Computed values

With r2SCAN, we obtain for tetragonal Mg$_2$GeS$_4$ (I$\bar{4}$2m) a distance between the nearest germanium and sulfur atoms of 2.22 Å and a distance between the nearest magnesium and sulfur atoms of 2.46 Å.
Calculations on tetragonal SnIn$_4$Rh$_5$ (P4/mmm) with r2SCAN yield a 4d orbital population per Rh atom (occupied states) of 8.5, a centroid of the occupied Rh 4d PDOS (E$_F$ = 0) of -2.56 eV, a 5s orbital population per In atom (occupied states) of 1.0, a centroid of the occupied In 5s PDOS (E$_F$ = 0) of -6.97 eV, a 5p orbital population per In atom (occupied states) of 2.0 and a centroid of the occupied In 5p PDOS (E$_F$ = 0) of -4.21 eV.